DFT results

r2SCAN+D4 predicts that monoclinic BiSiBr5 (P21/m, monoclinic) has a frequency of ²⁰⁹Bi's highest NQR line of 205.0 MHz.
DD-r2SCANH with spin-orbit coupling predicts that monoclinic Cs2LiPS4 (C2, monoclinic) has an excess of the least direct gap over the band gap by DD-r2SCANH of 0.01 eV.
Boltzmann equation in r2SCAN, with Hf's mass set to 45 predicts that orthorhombic YbHfO3 (Pnma, orthorhombic) (temperature: 300, mass of: Hf, mass: 45.0) has a mean lattice thermal conductivity at 300 K by the Boltzmann equation in r2SCAN, with one element's mass changed of 5.05 W/(m K), a lattice thermal conductivity in its best direction at 300 K by the Boltzmann equation in r2SCAN, with one element's mass changed of 5.46 W/(m K), a lattice thermal conductivity in its worst direction at 300 K by the Boltzmann equation in r2SCAN, with one element's mass changed of 4.57 W/(m K), a ratio of the best direction's lattice thermal conductivity to the worst's at 300 K by the Boltzmann equation in r2SCAN, with one element's mass changed of 1.19, a mean lattice thermal conductivity with one isotope of each element at 300 K by the Boltzmann equation in r2SCAN, with one element's mass changed of 5.09 W/(m K) and a mean width of the phonons, as a share of their frequency, at 300 K by the Boltzmann equation in r2SCAN, with one element's mass changed of 2.5 %.
Boltzmann equation in PET-MAD, on a structure that the potential relaxed and DFT didn't gives 2H-zinc sulfide (temperature: 300) a mean lattice thermal conductivity at 300 K by the Boltzmann equation in a learned potential of 41.74 W/(m K), a lattice thermal conductivity in its best direction at 300 K by the Boltzmann equation in a learned potential of 42.73 W/(m K), a lattice thermal conductivity in its worst direction at 300 K by the Boltzmann equation in a learned potential of 41.24 W/(m K), a ratio of the best direction's lattice thermal conductivity to the worst's at 300 K by the Boltzmann equation in a learned potential of 1.04, a mean lattice thermal conductivity with one isotope of each element at 300 K by the Boltzmann equation in a learned potential of 46.25 W/(m K) and a mean width of the phonons, as a share of their frequency, at 300 K by the Boltzmann equation in a learned potential of 1.8 %. Experiment gives ZnS (phase not stated) a thermal conductivity of 0.26 W/(cm K) (300 K).
r2SCAN gives Cu4SiS4 (Pa-3) a density of 4.41 g/cm³, an energy above competing phases of 77 meV/atom and a cohesive energy of 3.96 eV/atom.
r2SCAN+rVV10 gives orthorhombic Y3Os8B6 (Fmmm, orthorhombic) a formation energy of -0.4 eV per atom.
r2SCAN gives rhombohedral Na2Ag2Sn (R-3m, rhombohedral) a formation energy of -0.1 eV per atom.
phonons at Γ and the response to a field (r2SCAN+rVV10) predicts that tetragonal lead titanate (temperature: 300, carriers: holes, doping: 19) has a static permittivity, as AMSET was given it of 68.9 and a polar phonon's effective energy of 62 meV.
r2SCAN+rVV10 predicts that SrAu2Ga5 (P4mm) has a volume of 20 Å³ per atom.
r2SCAN+rVV10 predicts that orthorhombic LuAgCdSe3 (Imm2, orthorhombic) has a lowest optical vibration at Γ of 31 cm⁻¹ and a top vibration frequency of 205 cm⁻¹.
Boltzmann transport with scattering in proportion to the density of states (r2SCAN's bands fitted to HSE06's, with spin-orbit coupling) predicts that rhombohedral KNa2Ag3Sb2 (R-3m, rhombohedral) (temperature: 600, bands: hse06, doping: 20) has a Seebeck coefficient with 10²⁰ electrons per cm³ at 600 K, with scattering in proportion to the density of states of -77 μV/K and a Seebeck coefficient with 10²⁰ holes per cm³ at 600 K, with scattering in proportion to the density of states of 33 μV/K.
r2SCAN+rVV10 gives rhombohedral graphitic C3N4 (R3m) a computed band gap of 1.6 eV.